First-principles data

DFT-PBEsol run on Hf2ZrTi3Nb3Pd3 (Cmm2) finished: mean atomic volume = 17 Å3/atom
DFT-PBEsol run on ordered YSc0.5In0.5N2 (No. 139), at 6 GPa finished: mean atomic volume = 13 Å3/atom